Simulation summary

Si(111) with one H on each top Si atom, etch step (*Si)3SiH + MeOH(g) → (*Si)3Si(OCH3) + H2(g) (MeOH replacing H), cell area 1.15 nm²; rev-vdW-DF2//r²SCAN+rVV10 (remark: not checked against measurements); binding energy of the reactant on the surface before reaction (negative if bound): -0.17 eV; energy of reaction between the separated reactants and the separated products: -0.70 eV; final-state energy before desorption, relative to the separated reactants: -0.76 eV; desorption energy (E$_{des}$) of the gas-phase product: 0.06 eV
hydroxylated α-quartz SiO$_2$(0001) (9.7 geminal silanols/nm²), etch step (*O)SiF3 + MeOH(g) → *OH + SiF3(OCH3)(g) (MeOH breaking the last Si-O back bond; once the site has reacted with 1 HF), in-plane cell area of 1.44 nm²; r²SCAN+rVV10 (remark: not checked against measurements); initial-state adsorption energy E$_{ad}$ (negative for binding): -0.69 eV; net energy change from isolated reactants to isolated products: 0.35 eV; ΔE on going from isolated reactants to isolated products at the preferred site among those tested: 0.12 eV; adsorbed product complex energy with respect to the isolated reactants: -0.09 eV